Simulation summary

Within r2SCAN meta-GGA, tetragonal Tl₂YNa (No. 123) is found to have a ρ of 8.17 g/cm^3, an E_hull (compound itself excluded from the hull) of -23 meV atom⁻¹, an energy of cohesion of 2.69 eV per atom and a N(E_F) of 0.49 per eV per atom. O3-RhNaO₂ was studied in r2SCAN meta-GGA, where its ρ equals 6.10 g/cm^3, its E_hull (compound itself excluded from the hull) equals -79 meV atom⁻¹ and its energy of cohesion equals 4.40 eV per atom.